DFT-PBE gives Be12 Sc1 (space group I4/mmm, No. 139) a calculated density of 2.17 g cm⁻³, a cohesion energy of 3.88 eV/atom and a density of states at the Fermi level of 0.20 per eV per atom.
r2SCAN+rVV10 predicts that Hg2 Pt1 Se2 (space group Pbam, No. 55) has an atomic volume of 22.5 Å3/atom.
spin-polarised G0W0@r2SCAN predicts that tetragonal MnV2O4 (space group I4_1/a, No. 88) (start: r²SCAN) has a G0W0 quasiparticle energy of the lowest unoccupied d level measured from EC (r2SCAN start) of 0.00 eV.
DFT-r2SCAN gives NaBe2BO3F2 (space group R3) a computed energy gap of 7.43 eV.
PBEsol+DMFT at 600 K with a fixed double counting gives As1 Cr1 Ti1 (space group P-62m, No. 189) (double counting: fixed, kelvin: 600) a DMFT magnetic-ion character of the band-edge states (lesser of the two edge values, 0 if there is no gap or a broad band defines it) of 0.0 %.
DFT-r2SCAN gives Al4 Gd1 Ni1 (space group Cmcm, No. 63) a calculated density of 5.22 g cm⁻³, a cohesion energy of 4.41 eV/atom and a density of states at the Fermi level of 0.34 per eV per atom.
r2SCAN+rVV10 gives Ga1 Hf1 S3 (space group P-3m1, No. 164) a calculated density of 5.18 g cm⁻³, an energy above the lowest-energy combination of other phases of 1 meV per atom and a cohesion energy of 5.18 eV/atom.
DFT-PBE predicts that TlPO4 (thallic phosphate) (space group Cmcm, No. 63) has a bulk elastic modulus of 64 GPa.
r2SCAN+rVV10 gives Pd1 S1 Se1 (space group Cc, No. 9) a calculated density of 5.59 g cm⁻³, an energy above the lowest-energy combination of other phases of 39 meV per atom and a cohesion energy of 3.70 eV/atom.
derived from the RPA on formation and cohesion (on PBEsol's orbitals) gives Al2 Ba2 La1 Nb1 O9 (space group P-3m1, No. 164) a RPA formation energy per O atom of -5.46 eV.
DFT-r2SCAN predicts that Mg1 Mn3 Sb2 (space group P4/nmm, No. 129) has a magnetic moment per atom of 0.48 μB per atom.
r2SCAN+rVV10 predicts that LiInSiTe4 (space group I-4) has an atomic volume of 31.8 Å3/atom.